AlN (F-43m), temperature: 300, grain: 20
functional: Boltzmann equation in r2SCAN+rVV10
orientation-averaged phonon thermal conductivity at 300 K from r²SCAN Boltzmann transport calculations: 321.52 W/m-K
300 K lattice thermal conductivity (LTC) in the lowest-κ direction from r2SCAN Boltzmann transport calculations: 321.52 W/m-K
ratio of largest to smallest principal lattice thermal conductivity at 300 K from the phonon Boltzmann equation at the r²SCAN level: 1.00
mean fractional phonon linewidth at T = 300 K from r²SCAN Boltzmann transport calculations: 0.17 %
wave-like tunneling fraction of the lattice thermal conductivity at 300 K from the Boltzmann transport equation with r2SCAN: 0.58 %
mean phonon thermal conductivity κph at 300 K and 20 nm grain size calculated using r2SCAN with van der Waals corrections: 40.1 W/m-K
measured: AlN (P63mc): thermal conductivity = 250 W/(m K) (ceramic)

Bi₂Pb (P3̄m1)
functional: a learned potential, on a structure that the potential relaxed and DFT didn't
equilibrium volume V0 from ML force field relaxation only (no DFT relaxation): 33.24 A^3/atom
formation energy from a machine-learning potential on its own relaxed structure without DFT relaxation: 0.076 eV per atom
ML-potential decomposition energy (negative if stable, structure relaxed by the potential and not by DFT): 76 meV atom⁻¹

ordered Sn₀.₅Ge₀.₅Te (Cm)
functional: r²SCAN
enthalpy of formation: -0.13 eV per atom

SrSe₂ (I4/mcm)
functional: r2SCAN+rVV10
net magnetization: 0.00 μB/atom

Ag₁₀PdTiLi₂B₄ (P3m1)
functional: r²SCAN
net magnetization: 0.00 μB/atom

AlSi2S (P-3m1), temperature: 300
functional: r2SCAN+D4
lattice thermal conductivity along the most conductive direction at 300 K (BTE, r2SCAN): 43.83 W/m-K
κL (avg., isotopically pure, 300 K, r2SCAN-BTE): 30.82 W/m-K
r2SCAN BTE 4ph share of heat-carrying phonon scattering at T = 300 K: 5.8 %
mean free path above which phonons carry half of the heat at 300 K (Boltzmann transport, r²SCAN): 79.2 nm
lattice thermal conductivity along the a axis at 300 K from the Boltzmann transport equation with r2SCAN: 43.83 W/m-K
lattice thermal conductivity along the b axis at 300 K (BTE, r2SCAN): 43.83 W/m-K

AuAgGeSe₃ (Cc), temperature: 600, bands: hse06, carriers: electrons, doping: 19
functional: AMSET without the carriers' screening of phonons (r2SCAN's bands fitted to HSE06's, with spin-orbit coupling)
n-type Seebeck coefficient S (10¹⁹ cm⁻³, 600 K, AMSET): -304 μV K⁻¹
AMSET-calculated power factor (PF) at 600 K, maximised over electron concentration: 4.8 μW/(cm K²)
(S²σ)_max along the best-performing axis (n-type, T = 600 K, AMSET): 8.4 μW/(cm K²)
ratio of the maximum n-type power factor along the best axis to the worst-axis power factor at the same carrier concentration (AMSET, 600 K): 3.3
maximum n-type thermoelectric figure of merit at 600 K for an assumed κL: 0.26

silicon telluride (Si₂Te₃) (P3̄1m)
functional: r2SCAN+D4
density: 5.12 g/cm³
decomposition energy (negative if stable): 108 meV atom⁻¹
electronic DOS g(EF): 0.41 per eV per atom
measured: Si2Te3 (hexagonal, P-31c): density = 4.53 g/cm³ (X-ray)

CdTiSnS4Cl2 (P3m1)
functional: r2SCAN+rVV10
density: 3.96 g/cm³
decomposition energy (negative if stable): 40 meV atom⁻¹
cohesive energy (E_coh): 3.85 eV per atom

Mo₃Ta (P4/mmm), spin-orbit: if heavy
functional: the Boltzmann equation for a metal (r2SCAN, scaled by Ziman's formula, with PBEsol's spin-orbit correction)
resistivity due to phonon scattering at 77 K, calculated with Ziman's formula: 0.55 μΩ-cm

Re₄VTa₅ (P4/mmm)
functional: GGA-PBEsol
average volume per atom: 15.8 A^3/atom

Cu₆Cs₄O₅ (P6̄2c)
functional: r2SCAN+U
density: 5.11 g/cm³
decomposition energy (negative if stable): 34 meV atom⁻¹

gallium monoxide (GaO) (P6₃/mmc)
functional: r²SCAN
enthalpy of formation: -1.61 eV per atom

pyrite-type ruthenium disulfide (Pa3̄), (210) facet
functional: r²SCAN
remark: may be polar
surface energy γ: 1.59 J/m²

GeAs₄Se₈ (F4̄3m)
functional: r2SCAN+rVV10
bulk modulus B: 40 GPa

Sc₇YO₄ (R3m)
functional: GGA-PBEsol
density: 4.13 g/cm³
decomposition energy (negative if stable): 71 meV atom⁻¹
electronic DOS g(EF): 0.56 per eV per atom

WOF₆ (Cm), (111) facet
functional: r2SCAN+U+rVV10
surface energy γ: 0.10 J/m²

LiTa3O8 (C2/c), (11-1) surface
functional: r²SCAN
surface energy γ: 1.18 J/m²

Cu₂Mg₁₁Sb₈ (P1̄)
functional: r²SCAN
average volume per atom: 27.5 A^3/atom

Al₂TlRbO₄ (Pbca), temperature: 400
functional: r²SCAN
r2SCAN BTE 4ph share of heat-carrying phonon scattering at T = 400 K: 14.9 %
mean free path above which phonons carry half of the heat at 400 K (Boltzmann transport, r²SCAN): 1.1 nm

Al₃Zn₅Ag₃ (R3m)
functional: r²SCAN
enthalpy of formation: 0.00 eV per atom

BeCu₆Se₂ (P4̄m2)
functional: GGA-PBEsol
net magnetization: 0.00 μB/atom

Zr₇Mg₂O₁₆ (P1̄)
functional: r²SCAN
calculated minimum direct band gap: 4.26 eV

Ba2InNbO6 (P4mm)
functional: r2SCAN+rVV10
bulk modulus B: 146 GPa